Calculated properties

Task: estimate the PBE+D3(BJ) result for CsAuIBr2 (space group Fmmm) (remark: doubtful: it includes the strain energy of another functional's geometry).
Answer: energy relative to the composition-weighted average of CsAuBr3 and CsAuI3 in their I4/mmm forms -0.369 meV/atom

Task: estimate the PBE+D3(BJ) result for Cs2Au2I3Br3 (space group Fmm2) (remark: doubtful: it includes the strain energy of another functional's geometry).
Answer: energy relative to the composition-weighted average of CsAuBr3 and CsAuI3 in their I4/mmm forms -1.236 meV/atom